Simulation summary

Calculations on ScSb3Se4Te2 in P1 with HSE06+D3(BJ) yield a calculated widest band gap in the vicinity of the Fermi level of 0.831 eV and a calculated E_LUMO − E_HOMO of 0.831 eV. Calculations on AlBAs2 in P1 with PBEsol yield a calculated widest band gap in the vicinity of the Fermi level of 0.488 eV and a calculated E_LUMO − E_HOMO of 0.488 eV. Calculations on a neutral F vacancy in CsHF in C2/m (supercell size: 24 atoms) with PBE0 yield a calculated widest band gap in the vicinity of the Fermi level of 5.840 eV, a calculated E_LUMO − E_HOMO of 1.308 eV, a total magnetic moment per cell of 1 μ_B and a highest spin magnetic moment among all atomic sites of 0.025 μ_B. With HSE06, we obtain for a Ni-for-Sc substitution in wolframite-type scandium tantalate (1/8 substitution) a calculated widest band gap in the vicinity of the Fermi level of 2.235 eV, a calculated E_LUMO − E_HOMO of 2.099 eV, a total magnetic moment per cell of 3 μ_B and a highest spin magnetic moment among all atomic sites of 2.212 μ_B. Calculations on a Ge-for-C substitution in monoclinic silver(I) carbonate (1/6 substitution) with DD-r2SCANH yield a calculated widest band gap in the vicinity of the Fermi level of 2.257 eV and a calculated E_LUMO − E_HOMO of 2.257 eV. As measured, undoped Ag2CO3 (monoclinic, P21/m) has a band gap of 2.5 eV. Calculations on Cs2Rb2OBr2 in I4/mmm with TM yield a calculated widest band gap in the vicinity of the Fermi level of 0.823 eV and a calculated E_LUMO − E_HOMO of 0.823 eV. With HSE06@PBE, we obtain for Ga substituting for Al (site 3 of 3) in Zn2InAl3O8 in P1 (1 in 6) a calculated widest band gap in the vicinity of the Fermi level of 3.970 eV and a calculated E_LUMO − E_HOMO of 3.970 eV. With PBEsol, we obtain for a Se-for-Br substitution in Ac2PH2Br in P-3m1 (1/4 substitution) a calculated widest band gap in the vicinity of the Fermi level of 1.330 eV and a calculated E_LUMO − E_HOMO of 0.000 eV. Calculations on a Ta-for-Te substitution in Na2SiTeO6 in R3 (1/4 substitution) with LDA+U yield a calculated widest band gap in the vicinity of the Fermi level of 3.268 eV and a calculated E_LUMO − E_HOMO of 0.187 eV. With DSH, we obtain for Ag substituting for Zn in RbNaZnS2 in C2/c (1 in 6) a calculated widest band gap in the vicinity of the Fermi level of 2.192 eV, a calculated E_LUMO − E_HOMO of 1.793 eV, a total magnetic moment per cell of 1 μ_B and a highest spin magnetic moment among all atomic sites of 0.222 μ_B. Calculations on a neutral As-on-Al antisite (next to 1 As and 3 P) in Al2PAs in C2 (36-atom cell) with HSE06 yield a calculated widest band gap in the vicinity of the Fermi level of 0.598 eV and a calculated E_LUMO − E_HOMO of 0.231 eV. With HSE06, we obtain for a Hg-for-Zn substitution in stannite CZGSe in I-42m (1/4 substitution) a calculated widest band gap in the vicinity of the Fermi level of 0.804 eV and a calculated E_LUMO − E_HOMO of 0.804 eV. When undoped Cu2ZnGeSe4 (phase not stated) is measured, the band gap is 1.6 eV (direct).